First-principles data

Ca₆Al₂Bi (Immm, No. 71); r²SCAN; unscreened plasma energy of free electrons 1.92 eV; least unscreened plasma energy over polarisations 1.47 eV; lowest plasmon 10.67 eV; plasmonic quality −ε1/ε2 at 633 nm 0.06; sunlight absorbed by an opaque piece 46 %; daylight through a 10 nm film 34 %